compound  system  method  remark  calculated mean energy of the lowest Se p level in the gap (above the valence band edge) [eV]  calculated bottom of the lowest Se p level in the gap (above the valence band edge) [eV]  calculated top of the lowest Se p level in the gap (above the valence band edge) [eV]  filling of the lowest Se p level in the gap [%]  share on Se of the lowest Se p level in the gap [%]
SnO2 (P42/mnm) with Se on 3.12% of the O sites (1.7×10²¹ cm⁻³)  periodic array of neutral dopants, at the undoped r2SCAN lattice, site symmetry m, no spin-orbit coupling  HSE06 on r²SCAN geometries  not checked against measurements; another form is close in energy, and other methods may prefer it  0.60  0.52  0.66  100  28